Sc4Ni3Ru (P4/mmm) / r2SCAN meta-GGA / spectral position of the reflectivity minimum 540 nm / reflectance at the local minimum of the reflection spectrum 35 %
NbFeNiAl (F-43m, no. 216) / r2SCAN meta-GGA / spectral position of the reflectivity minimum 580 nm / reflectance at the local minimum of the reflection spectrum 51 %
BaAuIn (P-62m, no. 189) / r2SCAN meta-GGA / spectral position of the reflectivity minimum 460 nm / reflectance at the local minimum of the reflection spectrum 40 %
ScZrCS (P-6m2, no. 187) / r2SCAN meta-GGA / spectral position of the reflectivity minimum 700 nm / reflectance at the local minimum of the reflection spectrum 36 %